Computed values

HISS + one-dimensional multiphonon theory with HSE06 coupling gives a vanadium-for-Mg substitution in periclase (MgO) (spin magnetic moments of 2 and 3 μB in charge states +1 and 0, respectively) (remark: other routes probably dominate; such values missed their lab check badly, and real capture can be far faster) a direct multiphonon capture cross-section at 300 K (electron capture at charge +1) of 4.7e-23 cm².

HSE06 at r2SCAN's lattice predicts that a F–Mg defect pair (F_i–Mg_Ga) in wurtzite GaN (P6_3mc) (charge 0, Cs symmetry, local vibrational mode: the highest of 6, mainly a stretch of N-F) has a harmonic wavenumber of 939 cm-1.

HSE06 gives Sr on Al's site in InAl3P4 (P-43m) (an ordered alloy) (remark: the host's gap may be too narrow; not checked against measurements) a transition level above valence band (0/-1) of 0.65 eV and a transition level below conduction band (0/-1) of 1.76 eV.

PBEsol on r2SCAN geometries predicts that K on Ti's site in TiC (Fm-3m) (remark: not checked against measurements) has a solution energy (against bulk K and bulk Ti) of 11.70 eV.